Within r2SCAN, YbFe3NiSb12 (R-3, no. 148) (remark: the magnetic order is undecided) is found to have a net spin moment of 0.1 μB/atom.

Within r2SCAN, Y9Sn4Se10 (Cmmm, no. 65) is found to have a net spin moment of 0.0 μB/atom.

TaOsP (F-43m, no. 216) was studied in r2SCAN, where its net spin moment equals 0.0 μB/atom.

AlWOF5 (I4/m, no. 87) was studied in r²SCAN+U (remark: the magnetic order is undecided), where its net spin moment equals 0.2 μB/atom.

Within r²SCAN+rVV10, Bi2Hg2TaO4F4 (P2_1/c, no. 14) is found to have a net spin moment of 0.0 μB/atom.

Within PBEsol, LiHf2Ge2 (P4/mbm, no. 127) is found to have a net spin moment of 0.0 μB/atom.

YN (F-43m) was studied in HSE06, where its net spin moment equals 0.0 μB/atom.

HfVF6 (Fm-3m) was studied in PBE0, where its net spin moment equals 0.0 μB/atom.

Fe14CoAl (Cmmm) was studied in r2SCAN, where its net spin moment equals 2.4 μB/atom.

Cu4TiSe4 (P-43m, no. 215) was studied in HSE06, where its net spin moment equals 0.0 μB/atom.

CuRhO2 (Pmna, no. 53) was studied in r²SCAN+U, where its net spin moment equals 0.0 μB/atom.

Within r2SCAN, Ba4AlTaO8 (P21/c) is found to have a net spin moment of 0.0 μB/atom.

Sr3RuO5 (P4/mbm, no. 127) was studied in r2SCAN (remark: the magnetic order is undecided), where its net spin moment equals 0.2 μB/atom.

WSi (P-6m2, no. 187) was studied in r2SCAN, where its net spin moment equals 0.0 μB/atom.

BaTi4V6O24 (R-3, no. 148) was studied in r²SCAN+U, where its net spin moment equals 0.0 μB/atom.

MgNi6As4 (P-6m2, no. 187) was studied in r2SCAN, where its net spin moment equals 0.0 μB/atom.

Ti3B4C (R-3m) was studied in r2SCAN, where its net spin moment equals 0.0 μB/atom.

Within r2SCAN, Cs2Zn3Sn2Bi6 (I-43m) is found to have a net spin moment of 0.0 μB/atom.

Within PBEsol, Zr2NbC2N (Immm, no. 71) is found to have a net spin moment of 0.0 μB/atom.

Within r2SCAN, Li8TaO6 (P-1) is found to have a net spin moment of 0.0 μB/atom.

AlTi4Si2N8 (R-3m, no. 166) was studied in r2SCAN, where its net spin moment equals 0.0 μB/atom.

NaAgTa2N4 (P-3m1, no. 164) was studied in HSE06, where its net spin moment equals 0.0 μB/atom.

Within r2SCAN, Pb2DyTaO6 (P2_1/c, no. 14) (remark: 4f moments left out) is found to have a net spin moment of 0.0 μB/atom.

Within r2SCAN, 10H-SiC (P3m1, no. 156) is found to have a net spin moment of 0.0 μB/atom.

Within r2SCAN, Ta7W (P-4m2, no. 115) is found to have a net spin moment of 0.0 μB/atom.

UCoC2 (P4/nmm, no. 129) was studied in r2SCAN, where its net spin moment equals 0.0 μB/atom.

ordered Ge0.5Si0.5PH (Cm, no. 8) was studied in r2SCAN, where its net spin moment equals 0.0 μB/atom.

Rb2Ba2FeNb3O12 (R3m, no. 160) was studied in r²SCAN+U, where its net spin moment equals 0.0 μB/atom.

Within r²SCAN+D4, triclinic RhBi2 is found to have a net spin moment of 0.0 μB/atom.

Cs4PbSnGe2 (I-4) was studied in r2SCAN, where its net spin moment equals 0.0 μB/atom.

Within r2SCAN, GdMnNi2Cu2 (Cmmm, no. 65) is found to have a net spin moment of 0.5 μB/atom.

Cs2O (Pn-3m, no. 224) was studied in r²SCAN+rVV10, where its net spin moment equals 0.0 μB/atom.